Simulation summary

According to HSE06, the (001) facet of β-SnTe (15.7 Å slab) has an ionization potential of 4.1 eV.
At the r²SCAN level, the (100) facet of orthorhombic Ga2Al3P2As3 (Imm2) (8.0 Å slab) shows an ionization potential of 5.6 eV.
At the LAK level, a sheet of AlIn5Se6 (remark: doubtful) shows an ionization potential of 6.2 eV.
According to HSE06, the (100) facet of orthorhombic In2GaAs3 (Imm2) (8.4 Å slab) has an ionization potential of 5.3 eV.